First-principles data

NaSrPtH3 (P63/mmc) by DFT-HSE06 -> magnetic moment per atom 0.00 μB/atom
BeLiNi2Si2 (P-3m1) by DFT-r2SCAN -> magnetic moment per atom 0.00 μB/atom
AlHSe (P-6m2) by r2SCAN+rVV10 -> magnetic moment per atom 0.00 μB/atom
RbAu (rubidium auride) (P6_3/mmc) by HSEsol -> ΔE_f -0.18 eV atom⁻¹
AuHgI3 (Cc) by r2SCAN+rVV10 -> K_0 13 GPa
Ba3Er4O9 (R32) by DFT-HSE06 -> ρ 7.69 g cm⁻³, decomposition energy (negative if stable) 9 meV atom⁻¹
AlNaNiO4 (P2/m) by DFT-HSE06 -> calculated E_g^dir 2.56 eV
Er7Au2Po2 (Imm2) by DFT-r2SCAN -> volume 27.9 Å³ per atom
Cs2F6HgZn (Fm-3m) by DFT-r2SCAN -> magnetic moment per atom 0.00 μB/atom
LiAlSnSe4 (I-4) by r2SCAN+rVV10 -> magnetic moment per atom 0.00 μB/atom
BGa3H16Li4 (Pm) by DFT-r2SCAN -> magnetic moment per atom 0.00 μB/atom
Ba2ClInS3 (Amm2) by r2SCAN+rVV10 -> volume 29.5 Å³ per atom